Calculated properties

DFT-LDA gives In5B2AsSb6 (R3m) (remark: doubtful: it includes the strain energy of another functional's geometry) a ΔHf of 0.2 eV atom⁻¹.
HSE gives GaAl2BP4 (Amm2) a ΔHf of -0.4 eV atom⁻¹.
r²SCAN predicts that TiFe₄Au intermetallic (#216) (remark: doubtful) has a ΔHf of -0.1 eV atom⁻¹.
GGA-PBEsol predicts that Cd3SSeTe (Imm2) has a ΔHf of -0.5 eV atom⁻¹.
DFT-LDA predicts that Ga2AlB2Sb5 (R3m) (remark: doubtful: it includes the strain energy of another functional's geometry) has a ΔHf of 0.2 eV atom⁻¹.
HSE gives Sn5C4Ge (Cm) a ΔHf of 0.8 eV atom⁻¹.
GGA-PBEsol predicts that the lithium niobium bismuth oxide Li₂NbBiO₆ (#148) has a ΔHf of -1.9 eV atom⁻¹.
OFR2 predicts that Ti₂Au intermetallic (#139) has a ΔHf of -0.4 eV atom⁻¹.
WC gives the cesium rubidium potassium iodide CsRb₂KI₄ (#65) a ΔHf of -1.7 eV atom⁻¹.
MS-B86bl gives the zirconium titanium carbide ZrTi₅C₆ (#164) (remark: doubtful: it includes the strain energy of another functional's geometry) a ΔHf of -0.9 eV atom⁻¹.
HSE gives ZrCu₂Hg intermetallic (#225) a ΔHf of -0.2 eV atom⁻¹.
DFT-LDA gives TiCuGa₂ intermetallic (#123) a ΔHf of -0.4 eV atom⁻¹.